PbFeF5 (C2/c)
functional: r2SCAN+U shifted to the HSE06 gap
principal refractive index at 589 nm (axis inclined 12° to c): 1.66
refractive index along the b axis at 589 nm: 1.68
589 nm refractive index along an indicatrix axis inclined at 33° to a: 1.72

C14H14N4O6 (P-1, no. 2)
functional: r2SCAN+rVV10 shifted to the HSE06 gap
589 nm refractive index along an indicatrix axis inclined at 23° to a: 1.53
RI at 589 nm (vibration direction 36° from b): 1.95
principal refractive index at 589 nm (axis inclined 25° to c): 1.98

RhPO4 (Imma, no. 74)
functional: r2SCAN shifted to the HSE06 gap
n_a(589 nm): 2.06
refractive index along the b axis at 589 nm: 2.11
RI at 589 nm (along c): 2.09

C21H14N2O2 (P-1, no. 2)
functional: r2SCAN+rVV10 shifted to the HSE06 gap
589 nm refractive index along an indicatrix axis inclined at 44° to a: 2.84
589 nm refractive index along an indicatrix axis inclined at 46° to a: 1.78
RI at 589 nm (vibration direction 49° from b): 2.37